Calculated properties

crystal	symmetry	case	theory	calculated electronic band gap [eV]	experimental value
ilmenite-type ZnGeO3	R-3	(10-11) surface plane, 4.1 Å thick	hybrid DFT (HSE06)	3.90	-
Fe4Al3	-	thin film exposing the (001) face, thickness ≈ 10 Å, indexed as {100} in the underlying cubic cell, Si substituted for the outermost Al	hybrid DFT (HSE06)	0.00	-
CdI2	P-3m1	-	r2SCAN+D3(BJ)	2.72	CdI2 (phase not stated): band gap = 3.1 eV (bulk)
Hf2TiN2	C2/m	(001) surface plane, 5.6 Å thick	hybrid DFT (HSE06)	0.00	-
Zr4RhGe	I422	-	HISS+SOC	0.00	-
Sc2GeTe	P6_3/mmc	(11-20) surface plane, 4.0 Å thick	r2SCAN+rVV10	0.54	-
V6Mo	R-3	-	DFT (r2SCAN)	0.00	-
BaMgGa3	I-4m2	(100) surface plane, 11.3 Å thick	hybrid DFT (HSE06)	0.00	-
Y2Pd2Si	C2/m	-	DFT (PBEsol)	0.00	-
Sr2Pt3Zn6	P-62m	(10-10) surface plane, 6.7 Å thick	hybrid DFT (HSE06)	0.00	-
ordered Hg0.5Zn0.5S	Pmc2_1	(010) surface plane, 20.7 Å thick	HSEsol	1.75	-
NbPtS4	P2/m	-	HSE06+D3(BJ)	0.00	-
PbSn2S2Se	Cmc2_1	(100) surface plane, 11.3 Å thick	DFT (LDA)	0.78	-
Hf6MnZn5	Immm	(001) surface plane, 13.7 Å thick	hybrid DFT (HSE06)	0.00	-
Pt3In	I4/mmm	(100) surface plane, 8.1 Å thick	BLYP	0.00	bulk Pt3In (Cu3Au type, Pm-3m): band gap = 0 eV (a metal, no gap)
Na2CrF4	P2_1/c	(010) surface plane, 4.7 Å thick	hybrid DFT (HSE06)	3.50	-